First-principles data

[transition-state theory on optB88-vdW//r²SCAN+rVV10 (no better than guessing on published processes)] bare TiN(100) compared with a-Si₃N₄ terminated by 4.3 NH₂ and 4.3 NH groups per nm², initial uptake of (1-ethyl-1,4-cyclohexadiene)(ethylbenzene)ruthenium after the inhibitor butanal (100 Pa; a full layer wherever it stays), precursor partial pressure 10 Pa (remark: r2SCAN+rVV10 missed its lab check on sticking probabilities; first steps on ideal surfaces, not a film's selectivity; one patch of a glass that a learned potential made; the limits are for a further step that takes 1 s or no time; the slab has a lower form; this approach missed its lab check on selectivity; uptake on Si3N4 is rough; uptake on TiN(100) may be too low): lower bound of log10 of the TiN(100)-to-Si₃N₄ uptake-rate ratio at 150 °C = -45.4, lower bound of log10 of the TiN(100)-to-Si₃N₄ uptake-rate ratio at 250 °C = -36.5, lower bound of log10 of the TiN(100)-to-Si₃N₄ uptake-rate ratio at 350 °C = -30.4, upper estimate of the log10 relative uptake rate, TiN (100) versus Si₃N₄, at 150 °C = -38.8, upper estimate of the log10 relative uptake rate, TiN (100) versus Si₃N₄, at 250 °C = -32.7, upper estimate of the log10 relative uptake rate, TiN (100) versus Si₃N₄, at 350 °C = -28.3